PtCu22Au4 in F-43m
functional: r²SCAN
E_f: 0.0 eV/atom

monoclinic ScGa₃O₆ in P2₁/m, #11
functional: r²SCAN
E_f: -2.5 eV/atom

monoclinic AuCrTiMoO₆ in P2₁/c, #14
functional: r2SCAN+U
E_f: -2.2 eV/atom

NiAs-type FeS in P63/mmc
functional: r2SCAN+rVV10
E_f: -0.3 eV/atom
measured: formation enthalpy -22.72 kcal/mol, or -0.4926 eV/atom (NiAs type, 298 K)

monoclinic ordered Mg₀.₂₅Hg₀.₇₅O in C2, #5
functional: r2SCAN+rVV10
E_f: -1.0 eV/atom

BaAu2NbS4 in I222
functional: r²SCAN
E_f: -1.0 eV/atom

trigonal TiTl₂ in P3̄m1, #164
functional: optB86b-vdW
E_f: 0.3 eV/atom

SrCaMoO5 in P212121
functional: r²SCAN
E_f: -2.8 eV/atom

trigonal Be₄P₂Te in P3m1, #156
functional: r2SCAN+rVV10
E_f: -0.3 eV/atom

YAu3S3 in Im-3
functional: r2SCAN+rVV10
E_f: -0.8 eV/atom

monoclinic Ru₂Cu₄Si in Cm, #8
functional: r²SCAN
E_f: -0.1 eV/atom

tetragonal ordered ZnTe₀.₅S₀.₅ in I4/mmm, #139
functional: r2SCAN+rVV10
E_f: -0.5 eV/atom

Lu2In3P5 in Cmc21
functional: r2SCAN+rVV10
E_f: -0.7 eV/atom

monoclinic U₂TiC₂ in C2/m, #12
functional: r²SCAN
E_f: -0.5 eV/atom

WSi2O7 in C2
functional: r2SCAN+rVV10
E_f: -2.7 eV/atom

Hf2O3Se in C2/m
functional: r2SCAN+rVV10
E_f: -3.2 eV/atom

BaMnNi3ZnGaGeAs in P4/nmm
functional: r²SCAN
E_f: -0.5 eV/atom

tetragonal Sr₂CrOsO₆ in P4/mcc, #124
functional: r2SCAN+U
E_f: -2.4 eV/atom

orthorhombic WNiSi in Pnma, #62
functional: r²SCAN
E_f: -0.4 eV/atom

Ta5MoC4 in P4mm
functional: r²SCAN
E_f: -0.6 eV/atom

triclinic GeSb₂S₇ in P1, #1
functional: r2SCAN+rVV10
E_f: -0.2 eV/atom

calcium carbide-II
functional: r2SCAN+rVV10
E_f: -0.1 eV/atom
measured: CaC2 (C11, I4/mmm): formation enthalpy -59.8 kJ/mol (298 K)

monoclinic Ge₅OSe₄ in C2, #5
functional: r2SCAN+rVV10
E_f: -0.4 eV/atom

Ba3(AsO4)2 in R-3m
functional: r2SCANh
E_f: -2.5 eV/atom
measured: formation enthalpy -819 kcal/mol, or -2.73 eV/atom (298 K)

orthorhombic Cs₃PrN₂ in Pbcn, #60, no spin
functional: r²SCAN
E_f: -0.1 eV/atom

D03 Ta₃W in Fm3̄m, #225
functional: r²SCAN
E_f: 0.0 eV/atom

monoclinic LaRuF₇ in P2₁/c, #14
functional: r2SCAN+rVV10
E_f: -3.1 eV/atom

Ge6Sb in R-3m
functional: r²SCAN
E_f: 0.0 eV/atom

triclinic Cs₁₀MoAs₁₄O₃SI₂ in P1, #1
functional: r2SCAN+rVV10
E_f: -1.0 eV/atom

TiMo3Sn2 in P3m1
functional: r²SCAN
E_f: -0.1 eV/atom

trigonal Mn₂CoSi₃ in P3, #143
functional: r²SCAN
E_f: -0.4 eV/atom

triclinic CoMn₂O₅ in P1̄, #2
functional: r2SCAN+U
E_f: -1.7 eV/atom